First-principles data

Q: What does PBEsol+DMFT give for Fe2Ni7 (P-31m)?
A: The largest lasting moment of a d shell in the paramagnet is 2.144 μB and the largest instantaneous moment of a d shell is 2.527 μB.

Task: estimate the GW (G₀W₀@r²SCAN) result for PbH₄ (C2/c).
Answer: calculated smallest direct gap 6.860 eV

Q: What does r²SCAN give for Ga₂S₂Te (I4₁md)?
A: The volume is 26 Å³/atom.

Task: estimate the r²SCAN+rVV10 result for BaCoC2O6 (R-3m) (no spin) (remark: doubtful: it includes the strain energy of another functional's geometry).
Answer: energy relative to the ferromagnetic start 1174 meV per Co atom

Task: estimate the r²SCAN result for CoGaF₆ (R-3) (under uniaxial strain of -0.75% in the [0001] direction).
Answer: magnetic moment 0.5 μB/atom

Q: What does r²SCAN give for Mn₂NdBaO₅ (P4/mmm)?
A: The formation energy is -2.8 eV/atom.

Q: What does SCAN give for C₆NH₆Br₃ (P2₁/m) ((001) in-plane biaxial strain of -3%, no out-of-plane cell relaxation)?
A: The calculated smallest direct gap is 3.709 eV.

Q: What does MACE-MPA-0 (machine-learned potential) give for GaAu₃ (Immm) (remark: doubtful: it relaxed to a cell whose proportions differ from the given one's by over 8%)?
A: The shear modulus (Hill average) is 12.38 GPa, the Young's modulus (Hill average) is 35.80 GPa, the Poisson's ratio (Hill average) is 0.446, the longitudinal speed of sound in a polycrystal is 2.870 km/s, the transverse speed of sound in a polycrystal is 0.895 km/s and the elastic Debye temperature is 116.3 K.

Task: estimate the r²SCAN+rVV10 result for Ba2TaSnO6 (P4/mmm).
Answer: volume 14 Å³/atom

Q: What does HSE06 give for Pd₃Ni₂Co (R32)?
A: The calculated band gap is 0.0 eV.

Q: What does PBEsol give for Pd9InSn2 (P4/mmm) (on the lattice of Ni9InSn2)?
A: The density of states within about 0.4 eV of the Fermi level is 0.465 states/eV per atom.

Q: What does PBEsol give for MnRb₂CsO₄ (I-42m)?
A: The calculated band gap is 1.3 eV.

Q: What does SevenNet-0 (machine-learned potential) give for VS (Cmcm) (in the unit cell of VSe) (remark: doubtful: it relaxed to a cell whose proportions differ from the given one's by over 8%)?
A: The highest zone-centre vibration of the computed cell is 214.6 cm⁻¹.

Q: What does MACE-MPA-0 (machine-learned potential) give for ZnIn₂N (Cmcm) (under uniaxial strain of -1.5% in the [100] direction)?
A: The volume is 18 Å³/atom.

Task: estimate the PBEsol result for hexagonal NiSrO₃ (under biaxial strain of +1.6% in the (11-20) plane) (remark: doubtful).
Answer: electron effective mass 1.27 m_e

Q: What does PBEsol give for Pb₃SnCo₈Mn₄ (Pm-3m) (under uniaxial strain of -0.8% in the [001] direction)?
A: The magnetic moment is 1.3 μB/atom.